Q: What does PBEsol ΔSCF on r2SCAN+rVV10 geometries give for a C atom (bonded to 2 H, C and Al; one of 3 alike) of intact adsorbed AlEt3 on non-crystalline SiO₂ carrying 4.1 OH per nm² of surface (adsorbate coverage of 0.69 per nm²) (remark: not checked against measurements; one small patch, and a learned potential made the glass; the surface is metastable, as it has a lower form; at best metastable, as a reacted form is lower)?
A: The core-level C 1s binding-energy shift (relative to C bonded to 2 H, C and Al in gaseous AlEt3) is -1.01 eV.

Task: estimate the RPBE ΔSCF on r2SCAN+rVV10 geometries result for a C atom (in C4H4S; bonded to H, C and S, and to Ru of the surface) of reacted thiophene (rearranged) on clean Ru(0001) (adsorbate coverage of 0.99 per nm²) (remark: not checked against measurements; other products may be lower).
Answer: core-level C 1s binding-energy shift (relative to C bonded to H, C and S in gaseous thiophene, after adding the adsorbate-free surface's work function) -1.56 eV

Task: estimate the HSE06 ΔSCF result for a C atom (bonded to 4 Si at 1.86 to 1.90 Å; 0.7 Å into the 4H-SiC from the interface at the C face (000-1) of 4H-SiC) in a stack of SiO₂ on the {0001} faces of 4H-SiC (remark: atoms' shifts narrowly missed their lab check; one small model of the interface).
Answer: core-level C 1s binding-energy shift (relative to the mean line inside the 4H-SiC) 0.21 eV

Q: What does PBEsol ΔSCF on r2SCAN+rVV10 geometries give for a C atom (in C4H4; bonded to H and C, and to 3 W of the surface) of reacted thiophene (split into C4H4 (on W) and S (on W)) on bare W(110) (coverage 0.88 per nm²) (remark: not checked against measurements; other products may be lower)?
A: The core-level C 1s binding-energy shift (relative to C bonded to H, C and S in gaseous thiophene, after adding the adsorbate-free surface's work function) is -1.97 eV.

Q: What does PBEsol ΔSCF on r2SCAN+rVV10 geometries give for a C atom (in C5H9O2; bonded to 3 H and C; one of 3 alike) of reacted tBuCOOH (split into C5H9O2 (on Zr) and H (on O)) on hydroxylated m-ZrO₂(1̄11) slab with 4.5 bridge-bonded OH per nm² of surface (adsorbate coverage of 0.75 per nm²) (remark: not checked against measurements; other products may be lower)?
A: The core-level C 1s binding-energy shift (relative to C bonded to 3 H and C in gaseous tBuCOOH) is -0.94 eV.

Task: estimate the PBEsol ΔSCF on r2SCAN+rVV10 geometries result for a C atom (in C12H13Ru; bonded to H, 2 C and Ru; one of 5 alike) of reacted (benzene)(1,3-cyclohexadiene)ruthenium (split into C12H13Ru (on Al and Ru) and H (on Ru)) on clean (110) surface of RuAl (adsorbate coverage of 1.00 per nm²) (remark: not checked against measurements; other products may be lower).
Answer: core-level C 1s binding-energy shift (relative to C bonded to H, 2 C and Ru in gaseous Ru(C6H6)(chd), 1.42, 1.42 and 2.21 Å from its heavy neighbours, after adding the adsorbate-free surface's work function) -1.17 eV

Q: What does PBEsol ΔSCF on r2SCAN+rVV10 geometries give for a C atom (in C2H6Si; bonded to 3 H and Si, and to Mo of the surface) of the adsorbed product of the step SiMe3* → SiMe2* + Me* (earlier: SiMe3(NMe2) dissociates at its bond to NMe2) on clean Mo(110) (adsorbate coverage of 0.89 per nm²) (remark: not checked against measurements; the product may have lower forms)?
A: The core-level C 1s binding-energy shift (relative to C bonded to 3 H and Si in gaseous SiMe3(NMe2), after adding the adsorbate-free surface's work function) is -1.00 eV.

Q: What does HSE06 ΔSCF on r2SCAN+rVV10 geometries give for a C atom (in C5H9N2, which has no bond to the surface; bonded to 3 H and N; C-N 1.46 Å) of reacted 1,3-dimethylimidazol-2-ylidene (turned into C5H9N2 (with H from the slab, with no bond to the surface)) on silicon (100) surface (2×1) whose dimers each carry one hydrogen atom and one OH group, with all the groups on the same side of the row (adsorbate coverage of 0.85 per nm²) (remark: not checked against measurements; other products may be lower)?
A: The core-level C 1s binding-energy shift (relative to C bonded to 3 H and N in gaseous IMe) is -0.29 eV.